[PBEsol+SOC] lithium uranium oxide Li4UO5 (space group I4/m, no. 87): atomic volume = 9.8 Å³/atom
[DFT (PBEsol)] cesium sodium copper phosphide CsNaCuP (space group P21/m, no. 11), Sn on the P site (Sn_P), substitution level 1/8: net spin magnetisation per cell = 0.976 Bohr magnetons, largest single-site spin moment (m_max) = 0.108 Bohr magnetons
[SG4] ε-Fe2N-type W2C, Cr on the W site (Cr_W), substitution level 1/18: electronic density of states near the Fermi level (within about 0.4 eV) = 0.582 states/eV per atom
[HISS] gallium aluminum telluride GaAl2Te3 (space group C2/m, no. 12): calculated minimum direct energy gap = 2.369 eV
[vdW-DF-cx] Ir2PdNi (space group R-3m), (11-20) surface, 6.7 Å film: electronic density of states near the Fermi level (within about 0.2 eV) = 1.827 states/eV per atom
[DFT (PBEsol)] Ir7Rh intermetallic (space group Fm-3m, no. 225), neutral Ir vacancy defect (Vac_Ir) (next to 12 Ir), supercell size: 32 atoms: electronic density of states near the Fermi level (within about 0.4 eV) = 1.003 states/eV per atom
[optPBE-vdW] AgCu3Al2 intermetallic (space group P3m1, no. 156), (11-20)-oriented surface, thickness t = 8.2 Å: calculated band gap = 0.00 eV
[vdW-DF3-opt2] zirconium tantalum silicide ZrTaSi (space group P4/nmm, no. 129), (100)-oriented surface, thickness t = 9.5 Å: E_vac − E_F = 4.27 eV
[DFT (PBEsol)] CaHgI2 (space group R-3m) (remark: doubtful: it relaxed to a cell whose proportions differ from the given one's by over 8%): C13 = 3.99 GPa, C33 = 10.33 GPa, C44 = 3.68 GPa, Poisson's ratio from the Hill-averaged bulk and shear moduli = 0.243, aggregate compressional wave velocity V_P = 1.706 km s⁻¹, aggregate shear-wave velocity V_S = 0.994 km s⁻¹
[N12-SX] Li5CuO4 (space group C2/m): onset of the high-absorption region (α ≥ 10/μm) = 3.389 eV, reflectance at 589 nm = 12.23 %, n(589 nm) = 2.075, extinction coefficient κ (λ = 589 nm) = 0.000, n(193 nm) = 1.141, extinction coefficient κ (λ = 193 nm) = 0.777
[PBEsol+D3(BJ)] indium gallium aluminum nitride InGa4Al3N8 (space group Pm, no. 6), O on the N site (O_N) (site 3 of 8), substitution level 1/16 (remark: doubtful: it includes the strain energy of another functional's geometry): ΔE_sub = -0.77 eV
[MS0] Y3Ir2AgIn3 (space group P-62m), (10-10) surface, 19.7 Å film (remark: doubtful: it includes the strain energy of another functional's geometry): γ_surf = 1.42 J m-2
[HSE06 hybrid DFT] PtNiCu2 intermetallic (space group P4mm, no. 99) (remark: doubtful): spin polarization near E_F = -21.25 %, largest single-site spin moment (m_max) = 1.198 Bohr magnetons
[HSE06 hybrid DFT] Ba2SrHf2O7 (space group I4/mmm), neutral Ba vacancy, 24-atom cell, from the pure elements (remark: doubtful: it includes the strain energy of another functional's geometry): formation energy E_f = 9.66 eV
[r2SCAN meta-GGA] YAlN2 (space group P-4m2), neutral Al-on-Y antisite, 32-atom cell, from the pure elements: formation energy E_f = 0.02 eV
[TM] zirconium palladium germanide Zr2Pd9Ge (space group P4/mmm, no. 123), Ti on the Zr site (Ti_Zr), substitution level 1/4 (remark: doubtful: it includes the strain energy of another functional's geometry): ΔE_sub = 0.72 eV
[vdW-DF3-opt2] CdO (space group I4/m), (110) surface, 12.8 Å film: VBM depth below vacuum = 5.65 eV
[GAM] orthorhombic Cu2GeSe3, Li on the Ge site (Li_Ge), substitution level 1/5: electronic density of states near the Fermi level (within about 0.4 eV) = 0.388 states/eV per atom
[r2SCAN meta-GGA] Mg2MnNi3 intermetallic (space group P63/mmc, no. 194), (10-10)-oriented surface, thickness t = 12.7 Å: E_vac − E_F = 3.96 eV
[SG4] Ga2STe2 (100) (space group Imm2, no. 44), thickness t = 12.3 Å: CBM depth below vacuum = 3.78 eV
[HSE06 hybrid DFT] vanadium niobium oxide VNbO4 (space group C2/m, no. 12), (110)-oriented surface, thickness t = 11.0 Å: CBM depth below vacuum = 3.43 eV
[HSE06 hybrid DFT] cubic perovskite SrFeO3, Sn on the Fe site (Sn_Fe), substitution level 1/7: electronic density of states near the Fermi level (within about 0.4 eV) = 0.011 states/eV per atom, net spin magnetisation per cell = 24 Bohr magnetons, largest single-site spin moment (m_max) = 3.450 Bohr magnetons
[r2SCAN+rVV10] La6MnRu11Sb12 (space group Cmm2): electronic density of states near the Fermi level (within about 0.4 eV) = 0.579 states/eV per atom, spin polarization near E_F = -6.23 %, largest single-site spin moment (m_max) = 3.752 Bohr magnetons
[optB86b-vdW] InSbSnS (11-20) (space group R3m, no. 160), thickness t = 9.5 Å: VBM depth below vacuum = 4.76 eV
[DFT-LDA] TaPd intermetallic (space group P4/mmm, no. 123), (110)-oriented surface, thickness t = 5.9 Å: electronic density of states near the Fermi level (within about 0.2 eV) = 0.775 states/eV per atom
[r2SCAN meta-GGA] Rb2TiBr4I2 (001) (space group C2/m, no. 12), thickness t = 12.4 Å: VBM depth below vacuum = 6.11 eV
[r2SCAN+rVV10] LiZrRhPb intermetallic (space group F-43m, no. 216): calculated maximum gap around the Fermi energy = 1.380 eV, calculated HOMO-LUMO energy gap ΔE_HL = 1.380 eV
[rev-vdW-DF2] strontium gallium aluminum sulfide SrGaAlS4 (space group P4/nbm, no. 125), (100)-oriented surface, thickness t = 11.0 Å: γ_surf = 0.42 J m-2
[r2SCAN meta-GGA] Hg3SSe2 (space group Cm, no. 8), Cd on the Hg site (Cd_Hg) (next to 1 S and 3 Se), substitution level 1/18: ΔE_sub = -1.03 eV
[DFT (PBEsol)] Na2LiPSe4 (space group I-4, no. 82) (remark: without LO-TO splitting): top zone-centre optical mode = 416 1/cm
[DFT (PBEsol)] rubidium scandium thallium chloride RbScTl2Cl6 (space group R3, no. 146), Zn on the Tl site (Zn_Tl) (site 1 of 2), 25% Zn substitution: net spin magnetisation per cell = 1 Bohr magnetons, largest single-site spin moment (m_max) = 0.305 Bohr magnetons
[HSE06 hybrid DFT] Mg9InGa2 intermetallic (space group P4/mmm, no. 123), Si on the Ga site (Si_Ga), substitution level 1/8: electronic density of states near the Fermi level (within about 0.4 eV) = 0.344 states/eV per atom